DFT results

Compound & Space group & Functional & Heat of formation [eV atom⁻¹] \\
\hline
Mg1 O6 Pt1 Y2 & P2$_{1}$/c, #14 & r2SCAN meta-GGA & -2.78 \\
La4GeSb2Te & P2/m & r2SCAN+rVV10 & -1.49 \\
Gd1 Mn1 Rb1 Te3 & Cmcm, #63 & r2SCAN+rVV10 & -1.29 \\
TiTaNb2 & P4/mmm & r2SCAN meta-GGA & 0.05 \\
Ge1 Pt2 V1 & Pmma, #51 & r2SCAN meta-GGA & -0.51 \\
Ni3PtCu3 & P63/m & r2SCAN meta-GGA & -0.01 \\
Pd3 V2 & I4/mmm, #139 & r2SCAN meta-GGA & -0.26 \\
La3Fe2Cu2Si4 & Immm & r2SCAN meta-GGA & -0.58 \\
Cr1 F1 Ho1 O4 & C2/m, #12 & r2SCAN meta-GGA & -2.89 \\
Ag1 Al1 Li1 & P3m1, #156 & r2SCAN meta-GGA & -0.22 \\
Co1 Pd1 Pt2 & P4/mmm, #123 & r2SCAN meta-GGA & -0.13 \\
Ba5 Ga2 Sn5 & C2/m, #12 & r2SCAN meta-GGA & -0.66 \\
Al1 Ca2 Zn2 & Immm, #71 & r2SCAN meta-GGA & -0.33 \\
EuMgRuH6 & F-43m & r2SCAN meta-GGA & -0.50 \\
Mn1 O6 Re1 Sr2 & P2$_{1}$/c, #14 & r2SCAN+U & -2.59 \\
As2 Co1 Mo1 & P6$_{3}$/mmc, #194 & r2SCAN meta-GGA & -0.26 \\